DFT results

Compound  Method  Remark  200 °C forward rate constant, log10(k/s⁻¹)  300 °C forward rate constant, log10(k/s⁻¹)  400 °C forward rate constant, log10(k/s⁻¹)
surface reaction SiI2CH3_ads → CH3_ads + SiI2_ads over Mo(110)  harmonic transition-state theory on optB88-vdW//rev-vdW-DF2  the same calculation in rev-vdW-DF2 missed its lab check on barriers; a reactant or product has no intact minimum; further bonds break past the saddle  1.9  3.7  5.0